Calculations on the band of the Si-H stretch of SiH bonded to three Si (2 modes per cell) at the reacting site after the step SiH3Cl(g) → SiH3* + Cl* (at two bonded surface atoms (bare Si and bare Si)) on H/Si(110) (H-capped everywhere but the reacting site) (1.3 nm² per periodic cell) with rev-vdW-DF2 (remark: not checked against measurements; the product may have lower forms) yield a surface-normal component of the infrared intensity per cell of 12 km/mol.

With rev-vdW-DF2, we obtain for the band of the symmetric C-H stretch of CH3 bonded to C (3 modes per cell) at the reacting site before the step O-H* + O-Hf(NEtMe)3* → (O)2Hf(NEtMe)2* + HNEtMe (earlier: Hf(NEtMe)4 binds at O-H and loses NEtMe as HNEtMe) on a-SiO₂ (4.1 OH/nm²) (1.5 nm² per periodic cell) (remark: not checked against measurements; one small patch, and a learned potential made the glass) a surface-normal component of the infrared intensity per cell of 22 km/mol.

With DFT-PBEsol, we obtain for the band of the Si-H stretch of SiH3 bonded to N (2 modes per cell) at the reacting site after the step N-H* + SiH3(NiPr2) → N-SiH3* + HNiPr2 on β-Si₃N₄(0001) functionalized with NH₂ at 6.0/nm² and NH at 6.0/nm² (1.5 nm² per periodic cell) (remark: not checked against measurements; the product may have lower forms; rough, from few k-points) an in-plane IR intensity per cell (x + y) of 210 km/mol.